Computed values

clean TiC(100), etch step XeF2(g) → 2 F (each on 1 Ti) + Xe (on 1 Ti) (XeF2 breaking its Xe-F bond), 1.21 nm² supercell
functional: r2SCAN+rVV10
remark: not checked against measurements
reaction energy (from the separated reactants to the product): -5.27 eV

the reaction CHCHC* → C2H2* + C* on Ni/Si-terminated NiSi(010) (axes b < a < c)
functional: r2SCAN+rVV10//rev-vdW-DF2
remark: not checked against measurements
reaction energy (each species adsorbed separately): 0.36 eV

the reaction CFCO* → CF* + CO* on Ru(0001)
functional: optB88-vdW//rev-vdW-DF2
remark: not checked against measurements
reaction energy (each species adsorbed separately): -1.40 eV

reaction WH2Cp2* → WHCp2* + H* on W(110)
functional: optB88-vdW//rev-vdW-DF2
remark: this method puts whole depositions too far uphill
reaction energy (each species adsorbed separately): -0.10 eV